{"formula": "HfZrO4", "sg": "P-4m2", "xc": "HSE06@PBE", "theoretical electronic band gap [eV]": 6.3}
{"formula": "NiO", "sg": "P42/mnm", "case": "on the lattice of ZnO", "expt.": "unstrained NiO (Fm-3m): band gap 4.2 eV (probably optical gap)", "xc": "WC", "theoretical electronic band gap [eV]": 0.0}
{"formula": "HfTiSn₂O₈", "sg": "P3m1", "case": "uniaxial strain ∥ [0001]: +1%", "xc": "PBEsol", "theoretical electronic band gap [eV]": 3.7}
{"formula": "AuBiCl₄", "sg": "C2/m", "xc": "PBE+D4", "theoretical electronic band gap [eV]": 1.1}
{"formula": "WSb2", "sg": "C2/m", "xc": "PBE+SOC", "theoretical electronic band gap [eV]": 0.0}
{"formula": "SnSi3Ge4", "sg": "Pmm2", "case": "+1% biaxial strain in the (001) plane", "xc": "PBE0@PBE", "remark": "doubtful: the step to a band edge, which was taken from another method's bands, may not hold here", "theoretical electronic band gap [eV]": 1.3}
{"formula": "PbGeO2", "sg": "Cm", "xc": "LDA", "theoretical electronic band gap [eV]": 1.5}
{"formula": "Mo₄Se₅Te₃", "sg": "P3m1", "xc": "PBE+D3(BJ)", "theoretical electronic band gap [eV]": 0.4}
{"formula": "InGaAlN₃", "sg": "Imm2", "case": "+3.6% (001) biaxial strain, out-of-plane dimension fixed", "xc": "PBEsol", "theoretical electronic band gap [eV]": 0.9}
{"formula": "NbMoCo₄", "sg": "F4̄3m", "case": "biaxial ε∥ = -1.2%, (001) plane", "xc": "PBEsol", "theoretical electronic band gap [eV]": 0.0}
{"formula": "WReS4", "sg": "Cm", "case": "-1.5% biaxial strain in the (100) plane", "xc": "PBEsol", "theoretical electronic band gap [eV]": 0.0}
{"formula": "NbMo₂CrN₄", "sg": "P2/m", "case": "biaxial ε∥ = -1.5%, (100) plane", "xc": "AM05", "theoretical electronic band gap [eV]": 0.0}